Computed values

Crystal  Method  Remark  Optical dielectric constant  Static dielectric constant
melt-quenched amorphous silicon calcium phosphorus titanium oxide (Si0.72Ca0.16P0.06Ti0.06O1.87)  r2SCAN+rVV10  a learned potential made the glass  2.44  5.88